| Compound | System | Functional | Remark | Core-level Zr 3d5/2 binding energy (from the vacuum level of the adsorbate-free surface, calibrated to one measured line) [eV] |
|---|---|---|---|---|
| pristine monoclinic ZrO₂(001) | surface Zr atom (bonded to 4 O, and to Cl of the adsorbate; 0.5 Å below the adsorbate-free surface's top heavy atom) beside reacted MoO2Cl2 (split into ClMoO2 (on O and Zr) and Cl (on Zr)), surface coverage 0.93 nm⁻² | HSE06 ΔSCF on r2SCAN+rVV10 geometries | its lab check passed, but had no case like this; the surface is metastable, as it has a lower form; its calibration, in a metal, may not carry over; other products may be lower; less sure for a transition metal in a compound | 187.39 |